formula, space group, case, functional, remark, result
Zr2CAs, P63/mmc, -, BEEF-vdW, -, volume 16.6 Å³/atom
Na2TaNbO6, Imm2, -, HISS, -, calculated direct band gap 4.402 eV
In4N2PAs, R3m, -, r2SCAN+SOC, -, formation enthalpy -0.01 eV/atom
Ta3Nb2W, Cmmm, -, DFT-r2SCAN, -, volume 17.6 Å³/atom
AgCuAl4, P4/mmm, -, PET-OMat-S (machine-learned potential), -, largest normal-mode wavenumber at the simulation cell's Brillouin-zone center 310.2 1/cm
Zr2Se, P63/mmc, (11-20)-plane biaxial strain: +0.5%, PET-MAD-S 1.6 (machine-learned potential), -, E_strained − E_unstrained 0.545 meV/atom; average in-plane stress (σ_xx + σ_yy)/2 (tensile > 0) 0.781 GPa
Ca2CdZn3Te6, P3m1, -, DFT-PBEsol, -, m_e* 0.12 m_0
Y4SbS3, Cmmm, -, MS-B86bl, -, volume 23.4 Å³/atom
TiZrZn2, P4/mmm, at the lattice parameters of ScZrZn2, DFT-HSE06, -, calculated band gap E_g 0.00 eV
In4AsBi3, R3m, -, DFT (LDA), -, D(E) averaged from about 0.2 eV below to about 0.2 eV above E_F 0.100 states/eV per atom
Ca4SeS5, Cm, -, OFR2, doubtful, m_e* 0.34 m_0
Tl2ZnGeS4, I-42m, -, DFT-HSE06, -, calculated direct band gap 1.406 eV; directionally averaged hole effective mass (harmonic mean) 0.718 m_0